Calculated properties

clean Si(001)-2×1, strained by +1.5% in its plane, reaction Si2H6(g) → SiH3* + SiH3* (dissociative adsorption; the two halves go to the two atoms of one dimer) at whichever two nearby dimer atoms give the lowest path (bare Si and bare Si), 2.44 nm² cell by r²SCAN+rVV10 -> length of the new Si-Si bond in the product (shorter of two) 2.34 Å, length of the new Si-Si bond in the product (longer of two) 2.34 Å